Q: What does G0W0@ωB97X-D3(BJ)//ωB97X-D3(BJ) give for gaseous TiCp(NMe2) (name: (cyclopentadienyl)(dimethylamido)titanium) (remark: not checked against measurements)?
A: The electron binding energy of occupied level 13, numbered downward from the highest with degenerate levels taken together is 15.5 eV, the electron binding energy of occupied level 14, numbered downward from the highest with degenerate levels taken together is 17.4 eV, the electron binding energy of occupied level 15, numbered downward from the highest with degenerate levels taken together is 17.8 eV, the electron binding energy of occupied level 16, numbered downward from the highest with degenerate levels taken together is 19.6 eV, the electron binding energy of occupied level 17, numbered downward from the highest with degenerate levels taken together is 22.4 eV and the electron binding energy of occupied level 18, numbered downward from the highest with degenerate levels taken together is 26.7 eV.

Task: estimate the G0W0@ωB97X-D3(BJ)//ωB97X-D3(BJ) result for gaseous GaCl2(NMe3) (name: dichloro(trimethylamine)gallium) (remark: not checked against measurements).
Answer: electron binding energy of occupied level 13, numbered downward from the highest with degenerate levels taken together 15.3 eV, electron binding energy of occupied level 14, numbered downward from the highest with degenerate levels taken together 17.2 eV, electron binding energy of occupied level 15, numbered downward from the highest with degenerate levels taken together 17.8 eV, electron binding energy of occupied level 16, numbered downward from the highest with degenerate levels taken together 21.1 eV, electron binding energy of occupied level 17, numbered downward from the highest with degenerate levels taken together 23.7 eV and electron binding energy of occupied level 18, numbered downward from the highest with degenerate levels taken together 23.9 eV

Task: estimate the G0W0@ωB97X-D3(BJ)//ωB97X-D3(BJ) result for gaseous IrCl(CO)2 (name: dicarbonylchloroiridium) (remark: not checked against measurements).
Answer: electron binding energy of occupied level 13, numbered downward from the highest with degenerate levels taken together 24.7 eV and electron binding energy of occupied level 14, numbered downward from the highest with degenerate levels taken together 35.5 eV

Task: estimate the G0W0@ωB97X-D3(BJ)//ωB97X-D3(BJ) result for gaseous MnCpF (name: (cyclopentadienyl)fluoromanganese) (remark: not checked against measurements).
Answer: electron binding energy of occupied level 13, numbered downward from the highest with degenerate levels taken together 14.5 eV, electron binding energy of occupied level 14, numbered downward from the highest with degenerate levels taken together 18.0 eV, electron binding energy of occupied level 15, numbered downward from the highest with degenerate levels taken together 18.4 eV, electron binding energy of occupied level 16, numbered downward from the highest with degenerate levels taken together 22.9 eV, electron binding energy of occupied level 17, numbered downward from the highest with degenerate levels taken together 27.4 eV and electron binding energy of occupied level 18, numbered downward from the highest with degenerate levels taken together 33.9 eV

Task: estimate the G0W0@ωB97X-D3(BJ)//ωB97X-D3(BJ) result for gaseous Si(OMe)3(O2CH) (name: (formato)trimethoxysilane).
Answer: electron binding energy of occupied level 13, numbered downward from the highest with degenerate levels taken together 16.8 eV, electron binding energy of occupied level 14, numbered downward from the highest with degenerate levels taken together 17.8 eV and electron binding energy of occupied level 15, numbered downward from the highest with degenerate levels taken together 18.3 eV

Q: What does G0W0@ωB97X-D3(BJ)//ωB97X-D3(BJ) give for gaseous NEt (name: ethylnitrene) (remark: not checked against measurements)?
A: The electron binding energy of occupied level 13, numbered downward from the highest with degenerate levels taken together is 23.0 eV, the electron binding energy of occupied level 14, numbered downward from the highest with degenerate levels taken together is 23.8 eV, the electron binding energy of occupied level 15, numbered downward from the highest with degenerate levels taken together is 26.6 eV and the electron binding energy of occupied level 16, numbered downward from the highest with degenerate levels taken together is 28.1 eV.

Q: What does G0W0@ωB97X-D3(BJ)//ωB97X-D3(BJ) give for gaseous HfF(NMe2)3 (name: tris(dimethylamido)fluorohafnium) (remark: not checked against measurements)?
A: The electron binding energy of occupied level 13, numbered downward from the highest with degenerate levels taken together is 22.9 eV, the electron binding energy of occupied level 14, numbered downward from the highest with degenerate levels taken together is 27.1 eV and the electron binding energy of occupied level 15, numbered downward from the highest with degenerate levels taken together is 34.1 eV.

Task: estimate the G0W0@ωB97X-D3(BJ)//ωB97X-D3(BJ) result for gaseous TaCl4(NHtBu) (name: (tert-butylamido)tetrachlorotantalum) (remark: not checked against measurements).
Answer: electron binding energy of occupied level 13, numbered downward from the highest with degenerate levels taken together 14.0 eV, electron binding energy of occupied level 14, numbered downward from the highest with degenerate levels taken together 14.3 eV, electron binding energy of occupied level 15, numbered downward from the highest with degenerate levels taken together 14.5 eV, electron binding energy of occupied level 16, numbered downward from the highest with degenerate levels taken together 15.2 eV, electron binding energy of occupied level 17, numbered downward from the highest with degenerate levels taken together 16.0 eV and electron binding energy of occupied level 18, numbered downward from the highest with degenerate levels taken together 16.3 eV

Task: estimate the G0W0@ωB97X-D3(BJ)//ωB97X-D3(BJ) result for gaseous SF2Br (name: bromodifluorosulfur) (remark: not checked against measurements).
Answer: electron binding energy of occupied level 13, numbered downward from the highest with degenerate levels taken together 22.5 eV, electron binding energy of occupied level 14, numbered downward from the highest with degenerate levels taken together 23.3 eV, electron binding energy of occupied level 15, numbered downward from the highest with degenerate levels taken together 26.7 eV, electron binding energy of occupied level 16, numbered downward from the highest with degenerate levels taken together 36.8 eV and electron binding energy of occupied level 17, numbered downward from the highest with degenerate levels taken together 37.3 eV

Task: estimate the G0W0@ωB97X-D3(BJ)//ωB97X-D3(BJ) result for gaseous InCl(OtBu) (name: (tert-butoxo)chloroindium) (remark: not checked against measurements).
Answer: electron binding energy of occupied level 13, numbered downward from the highest with degenerate levels taken together 15.9 eV, electron binding energy of occupied level 14, numbered downward from the highest with degenerate levels taken together 18.3 eV, electron binding energy of occupied level 15, numbered downward from the highest with degenerate levels taken together 22.6 eV, electron binding energy of occupied level 16, numbered downward from the highest with degenerate levels taken together 23.7 eV, electron binding energy of occupied level 17, numbered downward from the highest with degenerate levels taken together 24.4 eV and electron binding energy of occupied level 18, numbered downward from the highest with degenerate levels taken together 25.1 eV

Q: What does G0W0@ωB97X-D3(BJ)//ωB97X-D3(BJ) give for gaseous PCl2(OEt) (name: dichloro(ethoxy)phosphine)?
A: The electron binding energy of occupied level 13, numbered downward from the highest with degenerate levels taken together is 19.5 eV.

Task: estimate the G0W0@ωB97X-D3(BJ)//ωB97X-D3(BJ) result for gaseous RuI2(CO) (name: carbonyldiiodoruthenium) (remark: not checked against measurements).
Answer: electron binding energy of occupied level 13, numbered downward from the highest with degenerate levels taken together 12.7 eV, electron binding energy of occupied level 14, numbered downward from the highest with degenerate levels taken together 16.7 eV, electron binding energy of occupied level 15, numbered downward from the highest with degenerate levels taken together 16.7 eV, electron binding energy of occupied level 16, numbered downward from the highest with degenerate levels taken together 19.7 eV, electron binding energy of occupied level 17, numbered downward from the highest with degenerate levels taken together 20.8 eV and electron binding energy of occupied level 18, numbered downward from the highest with degenerate levels taken together 21.1 eV

Task: estimate the G0W0@ωB97X-D3(BJ)//ωB97X-D3(BJ) result for gaseous WOCl4(OH2) (name: aquatetrachlorooxotungsten) (remark: not checked against measurements).
Answer: electron binding energy of occupied level 13, numbered downward from the highest with degenerate levels taken together 15.1 eV, electron binding energy of occupied level 14, numbered downward from the highest with degenerate levels taken together 15.3 eV, electron binding energy of occupied level 15, numbered downward from the highest with degenerate levels taken together 17.3 eV, electron binding energy of occupied level 16, numbered downward from the highest with degenerate levels taken together 20.7 eV, electron binding energy of occupied level 17, numbered downward from the highest with degenerate levels taken together 24.9 eV and electron binding energy of occupied level 18, numbered downward from the highest with degenerate levels taken together 25.5 eV

Q: What does G0W0@ωB97X-D3(BJ)//ωB97X-D3(BJ) give for gaseous Ru(C6H6)(C4H6) (name: (benzene)(butadiene)ruthenium) (remark: not checked against measurements)?
A: The electron binding energy of occupied level 13, numbered downward from the highest with degenerate levels taken together is 14.3 eV, the electron binding energy of occupied level 14, numbered downward from the highest with degenerate levels taken together is 15.2 eV, the electron binding energy of occupied level 15, numbered downward from the highest with degenerate levels taken together is 15.2 eV, the electron binding energy of occupied level 16, numbered downward from the highest with degenerate levels taken together is 16.1 eV, the electron binding energy of occupied level 17, numbered downward from the highest with degenerate levels taken together is 16.2 eV and the electron binding energy of occupied level 18, numbered downward from the highest with degenerate levels taken together is 17.0 eV.

Task: estimate the G0W0@ωB97X-D3(BJ)//ωB97X-D3(BJ) result for gaseous LaCp3 (name: tris(cyclopentadienyl)lanthanum) (remark: not checked against measurements).
Answer: electron binding energy of occupied level 13, numbered downward from the highest with degenerate levels taken together 26.5 eV and electron binding energy of occupied level 14, numbered downward from the highest with degenerate levels taken together 27.0 eV

Task: estimate the G0W0@ωB97X-D3(BJ)//ωB97X-D3(BJ) result for gaseous Cu(CO)2 (name: dicarbonylcopper) (remark: not checked against measurements).
Answer: electron binding energy of occupied level 13, numbered downward from the highest with degenerate levels taken together 19.3 eV and electron binding energy of occupied level 14, numbered downward from the highest with degenerate levels taken together 34.6 eV

Q: What does G0W0@ωB97X-D3(BJ)//ωB97X-D3(BJ) give for gaseous Ru(cod)(CO) (name: carbonyl(1,5-cyclooctadiene)ruthenium) (remark: not checked against measurements)?
A: The electron binding energy of occupied level 13, numbered downward from the highest with degenerate levels taken together is 14.6 eV, the electron binding energy of occupied level 14, numbered downward from the highest with degenerate levels taken together is 14.6 eV, the electron binding energy of occupied level 15, numbered downward from the highest with degenerate levels taken together is 14.8 eV, the electron binding energy of occupied level 16, numbered downward from the highest with degenerate levels taken together is 15.4 eV, the electron binding energy of occupied level 17, numbered downward from the highest with degenerate levels taken together is 16.4 eV and the electron binding energy of occupied level 18, numbered downward from the highest with degenerate levels taken together is 17.1 eV.

Q: What does G0W0@ωB97X-D3(BJ)//ωB97X-D3(BJ) give for gaseous PtCl2(PMe3) (name: dichloro(trimethylphosphine)platinum) (remark: not checked against measurements)?
A: The electron binding energy of occupied level 13, numbered downward from the highest with degenerate levels taken together is 13.4 eV, the electron binding energy of occupied level 14, numbered downward from the highest with degenerate levels taken together is 14.7 eV, the electron binding energy of occupied level 15, numbered downward from the highest with degenerate levels taken together is 15.3 eV, the electron binding energy of occupied level 16, numbered downward from the highest with degenerate levels taken together is 16.0 eV, the electron binding energy of occupied level 17, numbered downward from the highest with degenerate levels taken together is 16.5 eV and the electron binding energy of occupied level 18, numbered downward from the highest with degenerate levels taken together is 19.3 eV.

Task: estimate the G0W0@ωB97X-D3(BJ)//ωB97X-D3(BJ) result for gaseous Ni(CO)3(NMe3) (name: tricarbonyl(trimethylamine)nickel) (remark: not checked against measurements).
Answer: electron binding energy of occupied level 13, numbered downward from the highest with degenerate levels taken together 18.7 eV, electron binding energy of occupied level 14, numbered downward from the highest with degenerate levels taken together 20.5 eV, electron binding energy of occupied level 15, numbered downward from the highest with degenerate levels taken together 23.6 eV, electron binding energy of occupied level 16, numbered downward from the highest with degenerate levels taken together 29.4 eV and electron binding energy of occupied level 17, numbered downward from the highest with degenerate levels taken together 34.3 eV

Q: What does G0W0@ωB97X-D3(BJ)//ωB97X-D3(BJ) give for gaseous Ge(OH)(hfac) (name: (hexafluoroacetylacetonato)(hydroxo)germanium)?
A: The electron binding energy of occupied level 13, numbered downward from the highest with degenerate levels taken together is 17.2 eV, the electron binding energy of occupied level 14, numbered downward from the highest with degenerate levels taken together is 17.8 eV, the electron binding energy of occupied level 15, numbered downward from the highest with degenerate levels taken together is 17.8 eV, the electron binding energy of occupied level 16, numbered downward from the highest with degenerate levels taken together is 18.9 eV and the electron binding energy of occupied level 17, numbered downward from the highest with degenerate levels taken together is 19.9 eV.

Task: estimate the G0W0@ωB97X-D3(BJ)//ωB97X-D3(BJ) result for gaseous VCp(OH) (name: (cyclopentadienyl)(hydroxo)vanadium) (remark: not checked against measurements).
Answer: electron binding energy of occupied level 13, numbered downward from the highest with degenerate levels taken together 27.1 eV, electron binding energy of occupied level 14, numbered downward from the highest with degenerate levels taken together 28.2 eV and electron binding energy of occupied level 15, numbered downward from the highest with degenerate levels taken together 29.3 eV

Q: What does G0W0@ωB97X-D3(BJ)//ωB97X-D3(BJ) give for gaseous Hf(CH2tBu)Cl3 (name: trichloro(neopentyl)hafnium) (remark: not checked against measurements)?
A: The electron binding energy of occupied level 13, numbered downward from the highest with degenerate levels taken together is 15.8 eV, the electron binding energy of occupied level 14, numbered downward from the highest with degenerate levels taken together is 18.1 eV, the electron binding energy of occupied level 15, numbered downward from the highest with degenerate levels taken together is 21.7 eV, the electron binding energy of occupied level 16, numbered downward from the highest with degenerate levels taken together is 22.5 eV, the electron binding energy of occupied level 17, numbered downward from the highest with degenerate levels taken together is 24.7 eV and the electron binding energy of occupied level 18, numbered downward from the highest with degenerate levels taken together is 26.0 eV.

Task: estimate the G0W0@ωB97X-D3(BJ)//ωB97X-D3(BJ) result for gaseous Fe(C4H6)(CO) (name: (butadiene)(carbonyl)iron) (remark: not checked against measurements; spin-contaminated).
Answer: electron binding energy of occupied level 13, numbered downward from the highest with degenerate levels taken together 13.0 eV, electron binding energy of occupied level 14, numbered downward from the highest with degenerate levels taken together 14.3 eV, electron binding energy of occupied level 15, numbered downward from the highest with degenerate levels taken together 14.3 eV, electron binding energy of occupied level 16, numbered downward from the highest with degenerate levels taken together 14.9 eV, electron binding energy of occupied level 17, numbered downward from the highest with degenerate levels taken together 15.0 eV and electron binding energy of occupied level 18, numbered downward from the highest with degenerate levels taken together 15.1 eV

Task: estimate the G0W0@ωB97X-D3(BJ)//ωB97X-D3(BJ) result for gaseous CoF3 (name: cobalt trifluoride) (remark: not checked against measurements).
Answer: electron binding energy of occupied level 13, numbered downward from the highest with degenerate levels taken together 18.9 eV, electron binding energy of occupied level 14, numbered downward from the highest with degenerate levels taken together 19.6 eV, electron binding energy of occupied level 15, numbered downward from the highest with degenerate levels taken together 36.2 eV and electron binding energy of occupied level 16, numbered downward from the highest with degenerate levels taken together 37.1 eV